Calculated properties

Compound; Space group; Theory; Shear modulus (Hill average) [GPa]; Young's modulus (Hill average) [GPa]; Elastic constant C11 [GPa]; Elastic constant C12 [GPa]; Elastic constant C13 [GPa]; Elastic constant C33 [GPa]
C6 Hf1 Si5; P3m1; SevenNet-l3i5+D3(BJ) (machine-learned potential); 74.37; 197.9; 346.1; 125.7; 96.53; 428.6